We ran RPBE on interstitial B at the Σ5 (310)[001] symmetric tilt grain boundary in bcc Mo (one boron atom for every 0.31 nm² of grain boundary, elongated normal to it at 0 K with transverse dimensions constrained, 52-site bicrystal of least width 5.2 Å, boundaries separated by 13 Å, strain based on the clean bicrystal's length, positive values tensile) and found that its axial stress at an applied strain of 0% is -4.1 GPa, its axial stress at an applied strain of 3% is 7.4 GPa, its axial stress at an applied strain of 6% is 16.6 GPa, its axial stress at an applied strain of 9% is 23.6 GPa, its axial stress at an applied strain of 12% is 26.8 GPa and its axial stress at an applied strain of 15% is 28.6 GPa.
When the reaction O-[C3H9Si]* + AlEt3 → O-AlEt2* + [C3H9Si]Et (AlEt3 = triethylaluminium) at a full inhibitor layer of (dimethylamino)trimethylsilane (bound by SiMe3(NMe2) + H* → SiC3H9* + C2H7N; 2.8 per nm²) on a-SiO2 with a surface OH coverage of 4.1 per nm² (1.45 nm² of surface per supercell) is calculated with r²SCAN+rVV10 (remark: not checked against measurements; one patch of a glass that a learned potential made; the slab has a lower form), the ETS relative to the separated reactants is 1.17 eV, the activation energy from the adsorbed state is 1.87 eV, the reaction energy to the adsorbed products, relative to the separated reactants is -1.88 eV and the ΔE_rxn (separated reactants → separated products) is -1.38 eV.
We ran rev-vdW-DF2 on the band of the Mo-C stretch of C bonded to Mo and O (one mode per cell) at the reacting site after the step Mo(CO)6 → Mo(CO)5* + CO on (-111) facet of monoclinic HfO2 hydroxylated to 2.3 terminal and 2.3 bridging OH sites per nm² (computational cell 1.3 nm² in area) (remark: not checked against measurements; the product may have lower forms) and found that its infrared intensity I⊥ (per cell, field perpendicular to the surface plane) is 6.7 km/mol.
When H2 adsorbed on the Ru (0001) facet is calculated with r²SCAN+rVV10//rev-vdW-DF2 (remark: the same calculation in rev-vdW-DF2 missed its lab check), the E_ads (negative if bound) is -0.69 eV.
We ran CCSD(T)//ωB97X-D3(BJ) on the gas-phase dissociative electron attachment e⁻ + TMDSO → (CH3)2SiHOSi(CH3)2⁻ + H (parent molecule: 1,1,3,3-tetramethyldisiloxane) (remark: not checked against measurements) and found that its thermochemical threshold Eth(0 K) is 2.89 eV.
When a Zn atom (bonded to 4 O; 3.43 Å from the defect) at an O vacancy holding two H (charge 0; as two H on metals; the missing O was bonded to 1 In and 2 Ga; nearest metals Ga at 1.6 Å, In at 2.2 Å, Ga at 2.5 Å, Zn at 2.9 Å and Ga at 3.6 Å) in amorphous InGaZnO4 with a low mass density of 5.53 g cm⁻³ is calculated with LAK on r²SCAN geometries (remark: such values missed their lab check; a learned potential made the glass), the ⁶⁷Zn quadrupole coupling constant (C_Q) is 14.6 MHz.
When an O atom (bonded to 3 In and 1 Zn at 1.91 to 2.20 Å) in indium zinc oxide (amorphous, 1 In per 1 Zn) (quenched structure 3, no defects) is calculated with DFT (r2SCAN) (remark: such values missed their lab check; a learned potential made the glass), the nuclear quadrupole coupling constant C_Q of ¹⁷O is -1.45 MHz and the ηQ is 0.75.
When the rupture of the Si–N linkage upon HF2⁻ attack on Si(NH2)F2–NH2 (a molecular model of silicon nitride) in aqueous media (3 additional explicit water molecules, 1 M etchant, associative mechanism) is calculated with DLPNO-CCSD(T)/CBS//B3LYP-D4 plus ωB97M-V/SMD solvation (remark: this method missed its lab check; the change with temperature is unreliable; ωB97M-V's Si-N barriers are far below those from measured etch rates), the decadic logarithm of the Eyring–Polanyi rate per bond in s⁻¹ at 80 °C with etchant at 1 mol dm⁻³ is 5.1.
We ran r²SCAN+rVV10//rev-vdW-DF2 on splitting of Ir(C2H4)2* into co-products Ir(C2H4)* and C2H4* on the (211) face of iridium (remark: the same calculation in rev-vdW-DF2 missed its lab check) and found that its activation energy (Ea) relative to the adsorbed reactant state is 0.11 eV.
We ran DFT (r2SCAN) on interstitial Au in 3C-SiC (space group F-43m) (charge state +1) and found that its smallest eigenvalue of the on-site force-constant matrix of Au is 4.8 eV/Å², its on-site IFC of Au (intermediate axis) is 18.9 eV/Å² and its on-site force constant of Au along the stiffest direction is 26.5 eV/Å².
When the reaction Al(N(CH3)2)(C2H5)2* → Al(N(CH3)2)(C2H5)* + C2H5* on Al-terminated Al3Ta(110) is calculated with r²SCAN+rVV10//rev-vdW-DF2 (remark: the same calculation in rev-vdW-DF2 missed its lab check; no saddle was found on the path; the top lies below the separated reactants or products), the proposed-path barrier height above the adsorbed initial state is 0.17 eV and the apparent activation energy along the proposed path, relative to the reactant in the gas phase is -2.17 eV.
When the reaction WCl5 → WCl4* + Cl* on amorphous Al2O3 with 7.2 OH per nm² (1.11 nm² cell) is calculated with HSE06-D3(BJ)//r²SCAN+rVV10 (remark: r2SCAN+rVV10 missed its lab check on barriers; a higher saddle may lie on the way; an unconfirmed saddle; one patch of a glass that a learned potential made; other bonds change too; the slab has a lower form), the ETS relative to the separated reactants is -2.03 eV.
When slip by 1/6[11-2] on (111) in ZnTe (space group F-43m) (in the glide set, with 2×10²⁰ free holes per cm³) is calculated with DFT (r2SCAN) (remark: not checked against measurements), the γ_usf with in-plane atomic positions held fixed and relaxation along the plane normal is 577 mJ/m², the normalised shear displacement at the peak of the γ-line, out-of-plane relaxation only is 0.5, the peak restoring shear stress from the GSFE curve, normal-only relaxation is 7.77 GPa and the γ-surface energy at the full slip vector, atoms relaxed only perpendicular to the slip plane is 21.7 mJ/m².
When one Ne atom in ZrO2 in the amorphous state (closest guest–host pair Ne···O at 2.12 Å, in one cell's bottleneck, bounded by a ring of 5 Zr plus 5 O and centred 1.61 Å from the nearest atom of the glass without the guest) is calculated with r²SCAN+rVV10 (remark: not checked against measurements; a learned potential made the glass; bonds of the glass change), the bottleneck energy of the easiest permeation path through the glass, relative to the permeant in vacuum is 3.12 eV, the overall diffusion barrier along the optimal minimum-energy path (MEP) through the glass, referenced to the lowest-energy site is 2.84 eV and the ΔZPE (permeation barrier) is 0.05 eV.
We ran CCSD(T)//ωB97X-D3(BJ) on the gas-phase dissociation TiH2Cl2 → TiH2Cl + Cl (remark: not checked against measurements; some of this molecule's thresholds have a large triples correction) and found that its ΔE_diss(0 K) is 4.48 eV.
When a pair of boron and hydrogen interstitials in Cu (space group Fm-3m) (108-site supercell, pair separation 3.72 Å, 1 common host neighbor, B coordinated by 6 Cu and H by 6 Cu) is calculated with RPBE on rescaled r²SCAN geometries (remark: not checked against measurements; the lone B has another site of nearly the same energy), the binding energy (positive for attraction) is 0.005 eV.